| formula | symmetry | system | theory | energy relative to the unstrained cell [meV/atom] | uniaxial stress, positive in tension [GPa] |
|---|---|---|---|---|---|
| monoclinic Li2TeIBr5 | Cm | under uniaxial strain of -1% in the [100] direction | rVV10 | 0.309 | -0.331 |